First-principles data

[GFN1-xTB (tight binding)] Nb2W2S7Se (P1, No. 1), tellurium on the sulfur site (site 6 of 7), substituted fraction x = 1/28: density of states N(E) averaged over approximately E_F ± 0.4 eV = 0.759 states/eV per atom
[r2SCAN] CaIrNi (C2/m), neutral Ca vacancy, 36-atom cell: density of states N(E) averaged over approximately E_F ± 0.4 eV = 0.738 states/eV per atom